Calculated properties

When monoclinic WInKO4 [C2/m, #12] is calculated with r2SCAN+rVV10, the magnetic moment per atom is 0.00 μB/atom. When tetragonal Y4CaAs4 [I4/mmm, #139] is calculated with r2SCAN meta-GGA, the magnetic moment per atom is 0.00 μB/atom. When NaSbTe2 [R-3m] is calculated with optB86b-vdW, the magnetic moment per atom is 0.00 μB/atom. We ran r2SCAN meta-GGA on tetragonal TlHF2 [I4/mcm, #140] and found that its magnetic moment per atom is 0.00 μB/atom. We ran r2SCAN meta-GGA on Ni2PtIn5 [R-3m] and found that its magnetic moment per atom is 0.00 μB/atom. When trigonal BeZnCaN2 [P3m1, #156] is calculated with r2SCAN meta-GGA, the magnetic moment per atom is 0.00 μB/atom. We ran r2SCAN+rVV10 on rhombohedral VRbCl6 [R-3, #148] and found that its magnetic moment per atom is 0.00 μB/atom. We ran r2SCAN+rVV10 on tetragonal Nb2Se [P4/nmm, #129] and found that its magnetic moment per atom is 0.00 μB/atom.